Computed values

compound	space group	case	functional	remark	result
bare Pt(111)	-	ordered monolayer of the thiol C8H18S (R-SH → RS* + ½ H2, R = octyl), 3.75 molecules per nm², 1 per cell	optB88-vdW on rev-vdW-DF2 geometries	this kind of calculation missed its lab check; such changes were mostly too negative; noisy by about 0.05 eV	WF shift vs. uncoated substrate -2.07 eV
α-AlF3(01-12) with one extra AlF3 formula unit	-	reaction Al* + 3 F* + 2 HNMe2(g) → AlF(NMe2)2(g) + 2 HF(g) at the added Al atom (originally bonded to 5 F), 1.92 nm² surface cell	rev-vdW-DF2//r²SCAN+rVV10	r2SCAN+rVV10 missed its lab check on which materials etch	overall reaction energy per removed atom 4.76 eV
beta-Si3N4	-	Os incorporated on the Si sublattice (OsSi), total spin moment of 2 μB in the -4 charge state and 1 μB in the -5 charge state, with a metastable structure in the -4 charge state	DFT (r2SCAN)	one charge is never the lowest (negative U); an unsure charge correction; such values missed their lab check	reorganization energy in charge state -4, from the optimized geometry of charge state -5 0.65 eV; Huang–Rhys factor on the q = -4 potential energy surface, starting from the q = -5 structure 12; effective vibrational energy ħΩ of the charge -4 state along the -4/-5 configuration coordinate 41 meV; reorganization energy in charge state -5, from the optimized geometry of charge state -4 0.71 eV; Huang–Rhys factor on the q = -5 potential energy surface, starting from the q = -4 structure 13; effective vibrational energy ħΩ of the charge -5 state along the -4/-5 configuration coordinate 44 meV
gas-phase dissociative electron attachment e⁻ + GeMe2Br2 → GeMeBr2⁻ + CH3	-	-	ωB97M-V//ωB97X-D3(BJ)	not checked against measurements	thermochemical reaction threshold ΔE(0 K) 0.28 eV
Mg-doped wurtzite ZnO with Mg on 66.7% of cation sites	-	single-domain, fully relaxed Mg32Zn16O48 supercell, one special quasi-random structure	r²SCAN+rVV10	-	clamped-ion contribution to the piezoelectric constant e33 -0.29 C m⁻²; e33^int 1.95 C m⁻²; C33 (clamped-ion) 271 GPa
MeOH adsorbed on bare α-Al2O3(0001)	-	undissociated, 0.73 molecules/nm²	r²SCAN+rVV10	-	shortest bond length between an O atom of the adsorbate and an Al atom of the surface 1.90 angstrom; largest change in C-O bond length on adsorption 0.037 angstrom; largest change in O-H bond length on adsorption 0.010 angstrom; largest change in C-H bond length on adsorption -0.007 angstrom
NH2-terminated α-cristobalite SiO2(101) (4.9 NH2/nm²)	-	C atom (in C9H24HfN3; bonded to 2 H, N and C; one of 3 alike) of the adsorbed product of the step N-H* + Hf(NEtMe)4 → N-Hf(NEtMe)3* + HNEtMe, 0.61 nm⁻² coverage	r²SCAN ΔSCF on r²SCAN+rVV10 geometries	not checked against measurements; one of several forms of this termination; the surface is metastable, as it has a lower form; the product may have lower forms	ΔBE(C 1s) vs. gas-phase TEMAHf (reference C bonded to 2 H, N and C) -0.99 eV; initial-state part of the C 1s shift (relative to C bonded to 2 H, N and C in gaseous Hf(NEtMe)4) -0.37 eV; final-state (screening) part of the C 1s shift (relative to C bonded to 2 H, N and C in gaseous Hf(NEtMe)4) -0.62 eV
the gas-phase dissociation Mo(CO)4(SMe2)⁺ → Mo(CO)3(SMe2)⁺ + CO	-	-	ωB97M-V//ωB97X-D3(BJ)	not checked against measurements; far from the other functionals	fragmentation energy at 0 K 1.42 eV
pristine TiN (100) facet	-	C atom (bonded to 3 H and C) of intact adsorbed acetic acid, 0.86 nm⁻² coverage	r²SCAN ΔSCF on r²SCAN+rVV10 geometries	not checked against measurements	initial-state contribution to the C 1s core-level shift relative to C bonded to 3 H and C in gas-phase AcOH (work function of the adsorbate-free surface added) 0.19 eV
interstitial H near the interfaces of the Hf0.5Zr0.5O2/SiO2 stack on Si(001)	-	2.8 Å into the amorphous SiO2 from interface 3, the second interface of SiO2 with Hf0.5Zr0.5O2, bonded to 1 O at charge +1, bonded to 1 Si at charge -1	hybrid DFT (HSE06)	one site in one model	net spin polarization N↑ − N↓ in charge state +1 0.00 Bohr magnetons; d_min of the H atom (bond to O, q = +1) 0.975 angstrom; Q(H) from IAO analysis, charge state +1 0.40 e
zinc-blende AlAs	F-43m	vacancy of As, in its lowest form at each charge	DD-r²SCAN	not checked against measurements	triply degenerate eigenvalue of the elastic dipole tensor (q = +3, E_F = E_v, > 0 for dilatation of the crystal) 9.0 eV
Ni3Sn	Pmmn	axes labelled so that a is shorter than b	r²SCAN + SOC	not checked against measurements	Fermi surface area (both spin channels included) 29.8 Å⁻²; mean Fermi velocity v_F 4.23 ×10⁵ m/s; DOS at E_F 0.576 states/(eV atom)
o-Hf0.5Zr0.5O2 (Pca2₁, polar)	-	(001) thin film under -2% epitaxial strain, equal biaxial, one Hf16Zr16O64 SQS supercell, single-domain, Cartesian 1 along the longest lattice vector of the polar cell, 3 along +P with fluorite as the zero of polarization	r²SCAN+rVV10	not checked against measurements	substrate-clamped piezoelectric constant d33,f in the out-of-plane direction -2.13 pm/V
TiSi2	Fddd	B migration by the interstitial mechanism, with a the shortest axis and c the longest	RPBE on rescaled r²SCAN geometries	not checked against measurements; by separate channels that join only at a higher energy	diffusion barrier in the (001) plane without zero-point correction 1.61 eV; diffusion barrier in the (001) plane with r2SCAN zero-point correction 1.57 eV
CHCHCCCH* on Si-terminated IrSi(011) (setting with b < a < c)	-	-	optB88-vdW//rev-vdW-DF2	the same calculation in rev-vdW-DF2 missed its lab check	E_f (vs. CH4(g), H2(g)) 6.26 eV
bare Mo(110)	-	MoO2Br2 adsorbed on a full inhibitor layer of bis(dimethylamino)dimethylsilane (bound by SiMe2(NMe2)2 → SiC6H17N2* + ½ H2; 2.0 per nm²), less one molecule per cell,, 1.54 nm² cell, gas at 10 Pa	transition-state theory on rev-vdW-DF2//r²SCAN+rVV10	not checked against measurements; with estimated vibrations	log10 of the equilibrium fractional coverage by the intact molecule at 400 °C, ignoring reactions 0.0
a-Ga-Zn-O (cation ratio Ga:Zn = 1:1)	-	O atom (bonded to 2 Ga and 1 Zn; 3.89 Å from the defect) at interstitial H (charge -1; as H on metal; nearest metals Ga at 1.6 Å, Zn at 2.4 Å, Ga at 3.0 Å, Ga at 3.2 Å and Zn at 3.3 Å)	LAK on r²SCAN geometries	such values missed their lab check; a learned potential made the glass; usually not the lowest form at this charge	¹⁷O NMR quadrupolar coupling parameter C_Q 3.90 MHz
polar orthorhombic ZrO2	-	Mo incorporated on the Zr sublattice (MoZr)	DD-RSH-CAM	less sure for a partly filled d or f shell; a charge may not be stable	(2+/1+) charge transition level above the VBM 2.91 eV; (2+/1+) charge transition level below the CBM 3.56 eV; (1+/0) charge transition level above the VBM 2.98 eV; (1+/0) charge transition level below the CBM 3.49 eV
polar orthorhombic (Pca21) Hf0.5Zr0.5O2 with Sn on 12.5% of the cation sites	-	stress-free, one quasi-random Hf14Zr14Sn4O64 cell, single domain, axis 1 the long one and 3 along the polarization as counted from fluorite	DFT-LDA	not checked against measurements	e33 -1.98 C m⁻²; e31 -2.01 C m⁻²; e32 -1.70 C m⁻²; e15 -0.26 C m⁻²; e24 0.57 C m⁻²
Li/Ti co-substituted wurtzite AlN with cation-site fractions of 4.17% Li and 8.33% Ti	-	σ = 0, Al42Ti4Li2N48 SQS (one configuration), lowest path found for P reversal of 48 f.u., no constraint on the path	DFT-LDA	not checked against measurements	transition-state energy for polarization switching, relative to the initial polar state 70.4 meV per formula unit
SiH2CH3 on Ru(0001)	-	-	RPBE//rev-vdW-DF2	the same calculation in rev-vdW-DF2 missed its lab check; a bond is so stretched that an adsorbate may be little more than its pieces	energy of formation from CH4(g), SiH4(g) and H2(g) -1.71 eV
a-In-Ga-O (cation ratio In:Ga = 2:1)	-	In atom (with a share of the trapped electrons; neighbours O at 2.12, 2.14, 2.19, 2.36 and 2.64 Å; nearest metal In at 2.84 Å; 1.74 Å from the defect) at an O vacancy (charge 0; the missing O was bonded to 2 In and 1 Ga; nearest metals In at 1.7 Å, In at 1.7 Å, Ga at 2.6 Å, Ga at 3.1 Å and Ga at 3.3 Å)	DFT (r2SCAN)	such values missed their lab check, which had only other elements; a learned potential made the glass; it may ionize in a larger cell	¹¹⁵In C_Q 230 MHz; electric-field-gradient (EFG) asymmetry η 0.69
amorphous phase of In-Ga-Zn-O with 2:1:1 cation stoichiometry	-	O atom (of a hydroxyl; neighbours In at 2.17 Å (which has 5 O), In at 2.29 Å (6 O), In at 2.37 Å (6 O); H at 0.986 Å; 0.99 Å from the defect) at interstitial H (charge +1; as a hydroxyl; nearest metals In at 2.5 Å, Ga at 2.7 Å, In at 2.7 Å, In at 2.8 Å and In at 3.1 Å), smeared by 1 eV, energy axis anchored to the peak position measured for ZnO	r²SCAN with half a core hole	not checked against measurements; a learned potential made the glass	cross section at the 1st of 3 maxima in the O K-edge NEXAFS spectrum 0.76 Mb; O K-edge XANES peak height (absolute cross section, 2nd of 3 peaks) 1.23 Mb; σ_abs at the 3rd of 3 O K-edge peaks 0.44 Mb
diamond cubic Si	Fd-3m	Zr interstitial migration, path: the lowest for long-range travel, charge +1	DFT (r2SCAN)	a change of spin could lower the barrier	E_m 2.49 eV